DFT results

Task: estimate the optB88-vdW//r2SCAN+rVV10 result for the reaction C3H9OSi* + H* → C3H10OSi at a full inhibitor layer of (dimethylamino)trimethylsilane (bound by SiMe3(NMe2) + H* → SiC3H9* + C2H7N; 3.4 per nm²) on amorphous InGaZnO4 with 6.9 OH per nm² (1.16 nm² cell) (remark: r2SCAN+rVV10 missed its lab check on layers' densities and losses; one patch of a glass that a learned potential made; the saddle may be that of another motion; the slab has a lower form).
Answer: barrier height 1.33 eV

Task: estimate the scalar-relativistic Hartree-Fock result for the Be + Si system (two neutral atoms in free space) (lowest state found, E(AB) − E(A) − E(B)) (remark: not checked against measurements).
Answer: E_int at R = 1.2 Å 12.34 eV, E_int at R = 1.3 Å 8.508 eV, E_int at R = 1.4 Å 5.735 eV, E_int at R = 1.5 Å 3.396 eV, E_int at R = 1.6 Å 1.765 eV and E_int at R = 1.8 Å -0.042 eV

Task: estimate the HSE06-D3(BJ)//r2SCAN+rVV10 result for the reaction S (adatom) + Ge (top layer) → S (top layer) + Ge (adatom) (incorporation of an adatom) on clean Si(001)-2×1, with its top layer of Ge (A_cell = 2.36 nm²) (remark: its k-points omit Γ, so the gap may be too wide).
Answer: calculated gap of the thin slab with its surface states (with S as an adatom) 1.08 eV, highest occupied level of the slab (with S as an adatom, relative to vacuum) -5.39 eV, lowest unoccupied level of the slab (with S as an adatom, relative to vacuum) -4.31 eV, calculated gap of the thin slab with its surface states (with S in the top layer, and the Ge atom that it displaced as an adatom nearby) 1.06 eV, highest occupied level of the slab (with S in the top layer, and the Ge atom that it displaced as an adatom nearby, relative to vacuum) -5.26 eV and lowest unoccupied level of the slab (with S in the top layer, and the Ge atom that it displaced as an adatom nearby, relative to vacuum) -4.20 eV

Task: estimate the LAK on r2SCAN geometries result for an O atom (bonded to 2 In and 1 Ga at 1.90 to 2.22 Å) in a-InGaZnO (In:Ga:Zn = 3:1:2) (defect-free quenched configuration #5) (remark: such values missed their lab check; a learned potential made the glass; the sign means little, as η is near 1).
Answer: NQCC C_Q for ¹⁷O -3.15 MHz